Simulation summary

According to r2SCAN+U, Mn2Na3O6Pu (space group C2/m, No. 12) has an atomic volume of 12.3 Å^3/atom.
According to r²SCAN, NiRh3Ti8 (space group P4/mmm, No. 123) has an atomic volume of 15.0 Å^3/atom.
At the r2SCAN+rVV10 level, Br6CsSbTl2 (space group R3, No. 146) shows an atomic volume of 39.8 Å^3/atom.
At the r2SCAN+rVV10 level, Ba6NP3 (space group R-3, No. 148) shows an atomic volume of 36.3 Å^3/atom.